1. Cs3BrI2 (No. 65): PBE (remark: doubtful: it includes the strain energy of another functional's geometry) formation energy from the elements -1.68 eV atom⁻¹
2. rock-salt ZrN(001), 9.2 Å film: PBE specific surface energy 1.44 J/m2
3. α-SnO, 2D form, 1 layer: optB88-vdW computed min. direct gap 3.330 eV [lab value: bulk SnO (P4/nmm): smallest direct gap 2.5 eV]
4. Hf8C5 (No. 166), Ti incorporated on the Hf sublattice (3-fold site), 1 in 16: PBEsol mean density of states in a window of roughly ±0.4 eV centred on E_F 0.414 states/eV per atom
5. In3GaTe2Se2 (No. 156), neutral vacant Ga site, 32-atom cell: r²SCAN maximum local spin moment 0.071 Bohr magnetons
6. Al4N3P (No. 6), O incorporated on the N sublattice (site 1 of 3), under +1.5% of biaxial strain in the (001) plane (on the ordered crystal's own axes), 1 in 12: PBE computed largest gap near E_F 0.237 eV, computed gap between the highest occupied and lowest unoccupied levels 0.000 eV
7. tetradymite-type Sb2SeTe2 (R-3m), sheet, 3 layers: PBE+D3(BJ) cleavage energy 0.47 J/m2
8. VSnS4 (P2/m), sheet, 1 layer: MACE-MPA-0 (machine-learned potential) (remark: doubtful: it includes the strain energy of another functional's geometry) formation energy from the elements -0.51 eV atom⁻¹
9. ScAlN2(110) (No. 123), 6.4 Å film: PBEsol nearest-neighbor distance averaged over all atoms 2.066 Å, film thickness t from the outermost nuclear positions 4.381 Å, minimum interatomic distance 1.958 Å
10. HfZrSnSe6 (No. 156), As incorporated on the Se sublattice (site 6 of 6), 1 in 24: PBE+D3(BJ) substitution energy E_sub 1.96 eV
11. PbCd2S3(100) (No. 44), 6.3 Å film: PBEsol nearest-neighbor distance averaged over all atoms 2.540 Å, film thickness t from the outermost nuclear positions 4.715 Å, minimum interatomic distance 2.483 Å
12. Heusler TiRu2Al (Fm-3m), (110) surface, 4.3 Å film: LDA (remark: doubtful: it includes the strain energy of another functional's geometry) specific surface energy 2.72 J/m2